Relaxed structures from a DFT study of Hf on Ga's site near the interface of amorphous HfO2 on amorphous InGaZnO4

They can include metastable forms and reference structures, such as a clean host or a free molecule. Learned potentials proposed many of the starting structures, and made any amorphous part.

A periodic cell (Ga19Hf41In20O160Zn20, net moment 1 μB), relaxed in HSE06:
260
Lattice="11 0 0 0 11 0 0 0 26.3517" pbc="T T T"
O 7.878 1.047 0.039
O 6.069 8.409 0.087
In 1.726 9.318 0.241
O 4.383 5.729 0.414
O 5.176 0.089 0.456
Ga 0.892 4.346 0.712
O 3.446 8.284 0.651
In 9.519 2.172 0.873
O 10.399 5.611 0.874
Zn 5.243 2.028 0.994
O 0.212 7.978 1.112
O 7.667 9.787 1.502
Zn 6.998 7.515 1.585
O 7.206 5.438 1.684
In 4.841 9.579 1.806
O 0.752 10.307 1.839
In 1.889 1.05 1.913
In 9.714 9.563 1.861
O 0.818 2.877 1.997
O 1.864 5.401 1.954
Zn 7.284 0.597 2.061
O 3.663 2.156 2.187
Ga 9.019 5.529 2.227
In 3.654 6.614 2.184
O 6.639 2.432 2.339
O 8.806 7.471 2.3
Ga 0.67 6.784 2.461
O 9.269 0.885 2.63
O 9.258 3.679 2.619
O 5.367 7.767 2.754
O 3.208 10.454 2.811
Zn 2.951 3.782 2.888
Zn 6.209 4.223 2.903
O 1.998 7.847 3.113
O 4.511 4.914 3.431
O 5.863 10.856 3.382
O 10.48 5.946 3.624
Ga 1.632 9.634 3.568
Zn 4.242 0.937 3.698
Zn 8.167 2.472 3.826
In 0.12 3.867 3.786
O 10.325 9.318 3.921
O 1.225 0.63 4.08
O 7.687 6.02 4.513
In 9.136 7.626 4.515
In 10.2 0.397 4.585
O 2.008 4.053 4.578
In 5.818 7.212 4.714
Ga 6.846 10.404 4.842
O 3.712 6.875 4.944
O 6.788 3.316 5.002
O 7.301 8.676 4.972
O 8.181 0.704 5.214
O 10.222 2.661 5.186
O 3.747 1.721 5.378
O 2.074 9.473 5.425
In 3.674 4.864 5.509
Ga 7.282 4.849 5.873
Zn 5.435 2.207 6.037
In 2.019 0.666 6.076
Ga 3.023 8.064 6.112
O 5.989 0.126 6.321
O 5.667 5.659 6.296
O 9.934 7.542 6.466
O 10.976 10.785 6.497
O 4.752 8.542 6.72
Zn 0.4 8.839 6.748
Ga 10.642 3.09 6.93
Ga 7.736 1.018 7.065
O 0.082 4.803 7.42
O 8.339 4.933 7.388
O 1.836 7.483 7.374
O 3.325 4.534 7.541
Ga 4.871 10.209 7.469
O 1 1.97 7.615
Ga 9.767 6.13 7.585
O 6.46 2.287 7.689
Zn 5.604 7.043 7.682
O 3.138 10.807 7.718
O 9.193 2.216 7.756
Zn 1.771 5.65 7.996
O 8.457 10.643 8.057
In 10.389 0.436 8.43
O 7.212 7.347 8.688
In 7.798 3.494 8.896
O 0.598 9.584 8.868
O 5.734 10.456 9.051
Zn 2.037 2.355 9.156
Ga 4.274 4.594 9.177
O 4.53 6.524 9.216
In 7.566 9.26 9.266
Ga 2.356 10.115 9.257
Zn 5.494 1.443 9.434
O 10.216 6.67 9.356
O 3.926 2.765 9.6
O 6.092 4.549 9.973
O 2.41 5.516 10.043
O 3.594 9.007 10.028
Ga 10.889 8.341 10.056
O 2.121 0.585 10.308
O 7.157 2.019 10.27
O 10.081 0.959 10.4
In 6.31 6.669 10.516
Ga 3.187 7.231 10.466
O 9.271 9.029 10.608
O 8.893 3.996 10.677
Ga 9.488 5.732 10.786
O 1.354 2.972 10.933
O 1.365 7.869 11.081
O 6.474 8.816 11.091
Ga 4.928 9.896 11.094
O 5.057 0.714 11.31
In 8.285 0.704 11.34
Zn 0.601 0.584 11.566
In 3.41 1.874 11.588
Zn 6.821 3.436 11.669
O 8.089 6.496 11.655
Hf 1.722 4.656 11.772
O 4.521 6.749 11.85
O 10.79 5.278 11.993
O 3.559 3.904 12.308
In 9.762 3.264 12.55
In 8.535 8.483 12.531
O 0.265 9.939 12.568
O 4.243 9.465 12.777
O 7.885 2.179 12.905
Ga 4.579 5.269 12.902
Ga 1.009 8.293 12.938
O 8.076 10.538 13.005
O 10.737 1.576 13.175
O 6.257 4.563 13.197
O 2.58 1.054 13.292
O 1.931 6.533 13.357
O 10.341 7.534 13.455
Zn 5.525 8.347 13.527
O 1.031 3.924 13.666
Zn 7.714 5.872 13.847
O 7.218 7.708 13.896
Zn 10.2 10.72 13.919
O 9.304 4.621 14.094
Zn 3.221 10.344 14.105
Hf 0.071 5.779 14.233
Hf 1.361 2.093 14.493
Hf 7.369 0.966 14.624
O 4.253 5.513 14.722
O 1.851 8.782 14.652
O 5.602 2.242 15.079
Hf 2.959 7.113 15.231
O 4.68 8.19 15.329
Hf 5.638 4.216 15.435
O 8.903 10.87 15.383
O 0.614 0.286 15.487
O 8.367 2.342 15.737
O 6.033 10.807 15.705
O 7.284 5.219 15.803
O 1.565 5.712 15.812
O 2.811 2.596 15.858
O 0.025 2.748 15.964
O 10.11 6.013 16.024
O 3.27 10.736 16.013
Hf 9.154 4.221 16.276
Hf 4.488 1.232 16.529
Hf 9.943 1.11 16.576
Hf 1.317 9.728 16.702
Hf 5.84 9.001 16.771
O 7.52 8.025 16.936
O 2.417 7.85 17.1
O 10.822 8.251 17.136
O 5.293 4.211 17.337
Hf 1.738 3.31 17.517
Hf 0.598 6.408 17.493
O 10.875 4.311 17.675
O 10.488 10.583 17.806
O 5.107 7.377 17.908
O 5.829 1.436 18.026
O 8.286 4.544 18.029
Hf 6.766 6.077 18.145
Hf 9.044 8.726 18.134
O 9.327 1.944 18.311
O 3.444 2.224 18.261
O 2.244 10.243 18.337
O 5.088 9.897 18.487
O 7.963 10.374 18.543
O 2.099 5.119 18.551
O 1.01 1.968 18.715
Hf 3.55 8.467 19.002
Hf 5.2 3.171 19.158
O 8.14 7.144 19.194
Hf 9.844 3.723 19.339
O 10.588 6.098 19.343
Hf 9.688 0.37 19.649
O 1.66 7.73 19.648
Hf 6.315 0.228 19.738
Hf 2.555 0.804 19.695
O 5.851 5.236 19.683
O 9.986 8.965 19.956
O 6.83 2.455 20.159
O 4.553 1.244 20.363
Hf 1.387 5.737 20.39
O 0.54 0.131 20.616
O 8.662 4.724 20.58
O 4.259 7.556 20.64
O 3.003 9.881 20.592
O 0.435 4.006 20.74
O 9.719 2.146 20.771
O 4.161 3.805 20.792
O 8.108 0.142 20.903
Hf 9.26 6.643 20.933
Hf 0.803 9.088 21.026
O 2.278 1.969 21.384
O 5.989 9.899 21.418
Hf 4.675 5.695 21.592
Hf 7.493 3.515 21.731
O 0.174 7.011 21.738
O 7.913 7.811 21.844
Hf 0.395 2.202 21.883
O 2.551 5.915 21.99
Hf 4.193 9.201 22.244
Hf 4.119 2.306 22.324
O 6.52 5.197 22.275
Hf 7.912 9.758 22.381
O 2.087 8.668 22.584
O 10.077 9.538 22.56
O 4.036 0.198 22.829
O 6.144 2.396 22.871
O 8.972 5.662 22.872
O 5.098 7.371 23.073
O 4.156 4.27 23.207
O 8.669 2.918 23.259
O 0.619 0.797 23.453
O 0.382 3.367 23.523
Hf 1.54 6.956 23.459
Hf 7.257 6.719 23.555
O 8.514 0.099 23.996
O 7.263 8.75 24.096
O 3.256 2.088 24.283
Hf 9.693 4.41 24.349
Hf 10.397 10.405 24.367
O 3.971 9.248 24.484
O 6.118 0.298 24.563
Hf 7.287 1.994 24.587
O 0.101 6.012 24.591
O 2.968 6.335 24.686
Hf 4.12 0.218 24.861
O 5.902 5.834 24.875
O 0.627 8.619 24.883
Hf 1.201 2.05 25.008
Hf 4.011 4.358 25.172
O 8.496 6.331 25.262
Hf 4.594 7.418 25.314
O 8.255 3.585 25.625
O 5.573 3.064 25.714
Hf 7.287 10.02 25.771
O 10.779 0.807 25.903
O 10.754 3.34 25.935
Hf 10.163 7.268 25.862
O 9.31 9.236 25.874
O 2.266 3.689 25.984
O 2.371 0.371 26.102
Zn 6.888 4.844 26.234

A periodic cell (Ga39Hf81In40O320Zn40, charge +1), relaxed in HSE06:
520
Lattice="11 11 0 -11 11 0 0 0 26.3517" pbc="T T T"
O -4.941 8.413 0.111
O 6.057 8.419 0.101
O -3.118 12.056 0.058
O 7.87 12.053 0.055
In -9.281 9.326 0.245
In 1.716 9.323 0.243
O 4.376 5.731 0.425
O 4.375 16.731 0.431
O -5.82 11.091 0.476
O 5.175 11.098 0.471
Ga 0.886 4.346 0.72
O -7.566 8.287 0.664
O 3.434 8.288 0.659
Ga 0.886 15.341 0.718
In -1.482 2.168 0.873
O -0.598 5.618 0.891
In -1.464 13.158 0.884
O -0.594 16.619 0.886
Zn -5.766 13.028 1
Zn 5.233 13.033 0.997
O 0.194 7.984 1.123
O 0.198 18.986 1.124
O -3.331 9.787 1.518
O 7.669 9.785 1.513
Zn -4.021 7.497 1.595
Zn 6.99 7.508 1.58
O -3.805 5.426 1.688
O -3.8 16.435 1.675
In -6.163 9.572 1.815
In 4.84 9.575 1.805
In -1.293 9.542 1.867
O -10.253 10.308 1.858
O 0.744 10.306 1.857
In -9.112 12.047 1.917
In 1.888 12.048 1.908
In -1.29 20.554 1.867
O 0.816 2.875 2.012
O 1.858 5.395 1.971
O 0.792 13.861 1.998
O 1.855 16.384 1.978
Zn -3.726 11.598 2.065
Zn 7.272 11.597 2.06
Ga -1.99 5.52 2.226
In 3.64 6.619 2.183
O -7.343 13.152 2.204
O 3.654 13.16 2.201
Ga -1.988 16.524 2.222
In 3.637 17.616 2.189
O -2.217 7.454 2.322
O -2.21 18.459 2.318
O -4.384 13.428 2.367
O 6.612 13.429 2.368
Ga 0.653 6.778 2.463
Ga 0.655 17.777 2.46
O -1.749 3.677 2.628
O -1.753 14.683 2.623
O -1.751 11.907 2.664
O 9.253 11.903 2.654
O -5.649 7.756 2.776
O 5.36 7.759 2.759
O -7.794 10.449 2.827
O 3.209 10.454 2.815
Zn 2.939 3.782 2.884
Zn 2.953 14.785 2.904
Zn -4.809 15.226 2.87
Zn 6.186 15.226 2.899
O 1.984 7.84 3.116
O 1.984 18.838 3.121
O 4.508 4.899 3.447
O -5.14 10.849 3.396
O 5.863 10.848 3.393
O 4.503 15.911 3.472
O -0.529 5.938 3.637
Ga -9.366 9.627 3.576
Ga 1.638 9.631 3.562
O -0.527 16.938 3.634
Zn -6.759 11.936 3.708
Zn 4.246 11.938 3.699
In 0.112 3.863 3.794
Zn -2.843 13.467 3.825
Zn 8.152 13.467 3.821
In 0.109 14.859 3.784
O -0.713 9.305 3.929
O -0.697 20.314 3.93
O -9.776 11.62 4.102
O 1.218 11.619 4.093
O -3.34 5.998 4.54
In -1.893 7.608 4.522
O -3.325 16.996 4.529
In -1.876 18.612 4.516
O 2.004 4.04 4.586
In -0.81 11.382 4.588
In 10.197 11.393 4.59
O 1.994 15.024 4.591
In -5.213 7.182 4.736
In 5.815 7.187 4.711
Ga -4.162 10.377 4.85
Ga 6.847 10.386 4.847
O 3.712 6.863 4.935
O -3.73 8.645 4.994
O 7.289 8.655 4.981
O -4.202 14.272 5.045
O 6.794 14.283 5.037
O 3.682 17.861 4.967
O -0.773 2.656 5.2
O -2.822 11.658 5.244
O 8.183 11.677 5.236
O -0.789 13.651 5.185
O -8.938 9.456 5.439
O 2.066 9.453 5.417
O -7.25 12.705 5.401
O 3.75 12.704 5.391
In 3.661 4.858 5.507
In 3.625 15.862 5.548
Ga -3.742 4.827 5.898
Ga -3.728 15.821 5.886
Zn 5.442 13.171 6.047
Ga -8.006 8.042 6.143
Ga 3.021 8.05 6.103
In -8.981 11.64 6.091
In 2.019 11.636 6.074
Zn -5.553 13.161 6.055
O -5.365 5.625 6.313
O -5.024 11.091 6.333
O 5.987 11.102 6.328
O -5.347 16.629 6.297
O -1.082 7.506 6.468
O -0.036 10.748 6.491
O -1.085 18.522 6.466
O -0.035 21.773 6.504
O -6.273 8.503 6.75
O 4.753 8.512 6.718
Zn 0.389 8.799 6.74
Zn 0.379 19.823 6.757
Ga -0.361 3.07 6.946
Ga -0.359 14.058 6.928
Ga -3.271 11.969 7.084
Ga 7.741 12 7.079
O 0.083 4.781 7.436
O -2.674 4.908 7.407
O 1.838 7.445 7.352
O 0.061 15.77 7.434
O -2.666 15.906 7.396
O 1.795 18.452 7.386
O 3.334 4.497 7.533
Ga -6.138 10.173 7.483
Ga 4.871 10.179 7.468
O 1.003 1.95 7.623
Ga -1.237 6.098 7.591
O 0.998 12.929 7.591
O 3.28 15.539 7.566
Ga -1.24 17.109 7.583
Zn -5.469 6.982 7.726
Zn 5.596 7.018 7.683
O 3.127 10.739 7.694
O -7.867 10.776 7.731
O -4.53 13.248 7.714
O 6.464 13.26 7.7
O -1.809 2.198 7.77
O -1.802 13.17 7.754
Zn 1.782 5.625 8.022
O -2.558 10.598 8.085
O 8.457 10.631 8.079
Zn 1.727 16.632 8.082
In -0.615 11.381 8.418
In 10.394 11.419 8.439
O -3.851 7.3 8.715
O 7.211 7.33 8.668
O 0.578 9.522 8.833
In -3.233 3.473 8.919
In -3.16 14.45 8.909
O 0.599 20.58 8.863
O 5.736 10.437 9.043
Ga 4.345 4.539 9.135
O -5.264 10.427 9.051
Zn 2.053 2.332 9.159
O 4.547 6.447 9.21
Ga 2.348 10.026 9.232
Zn 2.004 13.28 9.161
In -3.466 9.208 9.276
In 7.558 9.237 9.259
Ga -8.637 10.078 9.283
Ga 4.169 15.564 9.259
O 4.464 17.482 9.261
O -0.756 17.673 9.333
O -0.819 6.664 9.354
Zn 5.475 12.418 9.448
Zn -5.478 12.409 9.458
O -7.05 13.747 9.59
O 3.906 13.708 9.555
O -4.845 15.513 9.933
O 2.353 5.535 10.032
O 3.622 8.943 9.985
O -7.413 8.957 10.045
O 6.055 15.509 9.995
Ga -0.133 8.327 10.066
O 2.381 16.411 10.109
Ga -0.109 19.341 10.053
O 2.129 11.482 10.272
O -8.875 11.568 10.306
O -3.807 12.981 10.29
O 7.148 12.979 10.285
O -0.903 0.949 10.401
O -0.909 11.901 10.379
In 6.357 6.631 10.511
Ga 3.203 7.189 10.456
Ga 3.116 18.166 10.547
In -4.749 6.633 10.555
O -1.757 9.008 10.611
O -1.728 20.042 10.582
O -2.106 3.98 10.653
O -2.029 14.977 10.653
Ga -1.54 5.721 10.783
Ga -1.382 16.7 10.793
O 1.373 2.96 10.923
O 1.331 13.772 10.947
O 1.364 7.887 11.063
O -4.547 8.796 11.1
O 6.476 8.791 11.064
Ga -6.101 9.863 11.118
Ga 4.919 9.867 11.088
O 1.36 18.901 11.084
O -5.963 11.689 11.298
O 5.007 11.689 11.299
In -2.657 11.698 11.379
In 8.323 11.723 11.366
Zn -10.381 11.595 11.584
Zn 0.631 11.592 11.553
In -7.589 12.867 11.594
In 3.354 12.865 11.568
Ga 1.688 15.425 11.625
O -2.827 17.469 11.602
O -2.941 6.472 11.654
Zn -4.104 14.412 11.685
Zn 6.742 14.407 11.685
Hf 1.716 4.654 11.765
O 4.545 6.714 11.812
O -6.507 6.757 11.884
O -0.011 16.22 11.912
O -0.224 5.268 11.974
O 3.451 14.933 12.178
O 3.559 3.9 12.285
In -2.486 8.472 12.545
O 0.254 9.931 12.545
In -1.1 14.254 12.503
In -2.411 19.471 12.518
In -1.251 3.281 12.554
O 0.248 20.947 12.578
O 4.251 9.413 12.769
O -6.78 9.469 12.805
Ga 4.593 5.251 12.884
Ga 1.013 8.293 12.92
O -3.037 13.181 12.904
O 7.872 13.193 12.907
Ga 4.424 16.248 12.906
O -2.969 10.523 13.001
O 8.074 10.53 12.988
Ga 1.019 19.323 12.971
O -4.722 15.561 13.148
O -0.278 1.587 13.164
O -0.229 12.542 13.184
O 6.145 15.548 13.176
O 1.931 6.524 13.331
O 2.622 12.017 13.309
O -8.442 12.055 13.287
O -0.663 7.533 13.429
O -0.638 18.482 13.367
Zn -5.503 8.323 13.534
Zn 5.56 8.334 13.532
O 1.987 17.704 13.458
O 1.112 14.899 13.607
O 1.017 3.929 13.652
Zn -3.35 5.838 13.806
O 7.25 7.675 13.838
Zn -3.206 16.846 13.77
O -3.805 7.686 13.888
Zn 10.216 10.736 13.944
Zn -0.727 10.703 13.953
O -1.619 15.617 14.009
O -1.712 4.636 14.079
Zn 3.255 10.318 14.109
Zn -7.785 10.358 14.144
Hf 0.217 16.732 14.147
Hf 0.062 5.785 14.221
Hf 1.357 2.109 14.501
Hf 1.413 13.102 14.472
O 1.857 8.774 14.633
Hf -3.594 11.975 14.622
Hf 7.367 11.973 14.631
O 4.274 5.517 14.698
O 4.228 16.531 14.734
O 1.824 19.869 14.74
O 5.609 13.244 15.09
O -5.369 13.27 15.069
Hf 2.965 7.113 15.218
O 4.695 8.183 15.325
Hf 2.968 18.157 15.276
O -6.313 8.232 15.351
O -2.057 10.884 15.369
O 8.907 10.882 15.381
Hf -5.321 15.241 15.418
Hf 5.607 15.224 15.431
O -10.387 11.319 15.501
O 0.645 11.282 15.494
O -4.935 10.839 15.723
O 6.042 10.806 15.705
O 8.365 13.348 15.739
O -2.585 13.357 15.725
O -3.658 16.215 15.711
O -3.731 5.204 15.762
O 1.564 5.722 15.797
O -8.191 13.624 15.849
O 1.631 16.677 15.827
O 2.856 13.598 15.853
O -0.811 17.009 15.929
O 0.012 2.773 15.952
O -0.892 6.021 16.012
O 3.294 10.711 16.021
O -7.703 10.781 16.042
O 0.085 13.759 15.95
Hf -1.813 15.259 16.213
Hf -1.865 4.239 16.266
Hf 4.491 12.227 16.534
Hf -6.49 12.27 16.527
Hf -1.061 1.133 16.582
Hf -1.021 12.135 16.572
Hf -9.706 9.742 16.721
Hf 1.324 9.728 16.707
Hf -5.152 9.038 16.791
Hf 5.833 9.007 16.78
O -3.484 8.039 16.94
O 7.513 8.029 16.943
O 2.422 7.854 17.09
O -0.178 8.257 17.137
O 2.387 18.864 17.14
O -0.201 19.255 17.14
O -5.637 15.255 17.332
O 5.305 15.249 17.351
Hf 1.739 3.327 17.514
Hf 0.594 6.413 17.483
Hf 1.75 14.331 17.494
Hf 0.591 17.405 17.454
O -0.129 4.323 17.674
O -0.125 15.328 17.654
O -0.517 10.593 17.808
O 10.479 10.597 17.809
O -5.904 7.404 17.918
O 5.102 7.391 17.918
O -2.725 4.573 18.02
O -5.162 12.46 18.038
O 5.831 12.45 18.033
O -2.692 15.595 17.976
Hf -1.958 8.736 18.138
Hf -1.961 19.742 18.146
Hf -4.259 6.096 18.157
Hf -4.234 17.095 18.162
O -1.675 1.963 18.316
O 2.242 10.254 18.343
O -1.673 12.955 18.301
O 3.447 13.24 18.262
O -7.54 13.267 18.258
O -8.749 10.256 18.352
O 2.097 5.137 18.546
O -5.906 9.917 18.517
O 5.085 9.912 18.495
O 7.956 10.392 18.549
O -3.042 10.381 18.551
O 2.093 16.131 18.553
O 1.023 1.969 18.698
O 1.013 12.986 18.693
Hf -7.458 8.492 19.018
Hf 3.547 8.48 19.009
O -2.872 7.16 19.201
Hf -5.788 14.197 19.16
Hf 5.196 14.186 19.158
O -2.868 18.172 19.212
Hf -1.167 3.746 19.338
O -0.417 6.11 19.341
Hf -1.166 14.743 19.311
O -0.413 17.126 19.328
Hf -1.321 11.389 19.643
O -5.162 5.263 19.701
O 1.659 7.744 19.65
Hf -4.688 11.243 19.747
Hf 6.31 11.242 19.742
Hf 9.682 11.385 19.657
Hf -8.438 11.823 19.693
Hf 2.546 11.824 19.693
O -5.154 16.263 19.694
O 1.666 18.759 19.689
O -1.016 8.957 19.964
O -1.015 19.998 19.964
O -4.167 13.482 20.171
O 6.824 13.473 20.166
Hf 1.381 5.75 20.386
O -6.444 12.264 20.369
O 4.545 12.256 20.368
Hf 1.377 16.757 20.376
O -2.356 15.743 20.548
O -2.348 4.745 20.582
O -8 9.908 20.613
O 2.993 9.896 20.599
O 0.528 11.147 20.611
O -10.465 11.159 20.626
O 0.434 4.014 20.733
O -6.739 7.581 20.659
O 4.256 7.573 20.65
O 0.414 15.028 20.734
O -1.285 2.165 20.771
O -1.291 13.169 20.757
O -6.834 14.819 20.795
O 4.163 14.814 20.798
Hf -1.746 6.666 20.929
O -2.891 11.151 20.911
O 8.103 11.156 20.913
Hf -1.741 17.649 20.928
Hf 0.801 9.102 21.026
Hf 0.8 20.111 21.041
O -5.013 9.917 21.438
O 5.986 9.907 21.428
O -8.718 12.985 21.39
O 2.266 12.984 21.387
Hf 4.672 5.706 21.596
Hf 4.669 16.708 21.595
Hf -3.512 3.531 21.735
O 0.171 7.019 21.74
Hf -3.487 14.534 21.74
O 0.162 18.024 21.746
Hf 0.395 2.21 21.879
O -3.095 7.822 21.857
Hf 0.38 13.226 21.877
O -3.076 18.817 21.861
O 2.546 5.922 21.99
O 2.544 16.92 21.985
Hf 4.187 9.212 22.246
O -4.489 5.208 22.288
Hf -6.81 9.214 22.254
Hf -6.875 13.32 22.327
Hf 4.112 13.317 22.325
O -4.485 16.206 22.281
Hf -3.098 9.769 22.388
Hf 7.905 9.768 22.387
O 2.08 8.676 22.59
O -0.93 9.546 22.57
O 2.084 19.677 22.601
O -0.928 20.553 22.573
O -6.962 11.215 22.844
O 4.03 11.208 22.837
O -2.035 5.67 22.881
O -4.843 13.414 22.884
O 6.14 13.407 22.881
O -2.043 16.636 22.863
O -5.909 7.382 23.09
O 5.093 7.38 23.081
O 4.153 4.278 23.212
O 4.147 15.277 23.214
O -2.333 2.923 23.258
O -2.303 13.902 23.253
Hf 1.54 17.955 23.45
O 0.616 0.806 23.462
O 0.379 3.373 23.528
Hf 1.536 6.96 23.454
O 0.603 11.812 23.455
O 0.393 14.383 23.527
Hf -3.75 6.727 23.562
Hf -3.748 17.724 23.558
O -2.491 11.111 24.01
O 8.507 11.111 24.01
O -3.742 8.76 24.112
O 7.255 8.759 24.105
Hf -1.311 4.414 24.345
O -7.744 13.104 24.297
O 3.251 13.096 24.293
Hf -1.306 15.414 24.345
Hf -0.605 10.412 24.369
Hf 10.395 10.415 24.374
O -7.032 9.261 24.501
O 3.964 9.256 24.493
O 0.098 6.018 24.595
O -4.882 11.308 24.582
O 6.113 11.304 24.575
Hf -3.692 12.989 24.579
Hf 7.288 12.996 24.584
O 0.099 17.02 24.59
O 2.962 6.34 24.693
O 2.963 17.34 24.696
O -5.106 5.843 24.889
O 0.621 8.627 24.891
Hf -6.879 11.232 24.87
Hf 4.117 11.226 24.865
O -5.103 16.846 24.884
O 0.622 19.631 24.894
Hf 1.199 2.061 25.01
Hf 1.198 13.059 25.004
Hf 4.003 4.359 25.175
Hf 4.004 15.364 25.176
O -2.509 6.338 25.275
Hf -6.415 7.426 25.319
Hf 4.585 7.424 25.313
O -2.5 17.346 25.256
O -2.747 3.586 25.626
O -2.754 14.595 25.606
O -5.435 14.08 25.738
O 5.568 14.075 25.728
Hf -3.718 10.023 25.785
Hf 7.284 10.024 25.777
O -0.219 0.815 25.918
O -0.251 3.347 25.944
Hf -0.842 7.271 25.86
O -1.694 9.242 25.884
O -0.213 11.809 25.916
O -0.255 14.344 25.939
Hf -0.836 18.276 25.857
O -1.694 20.243 25.883
O 2.261 3.693 25.999
O 2.262 14.691 25.998
O -8.628 11.379 26.119
O 2.372 11.373 26.116
Zn -4.122 4.836 26.233
Zn -4.133 15.827 26.228
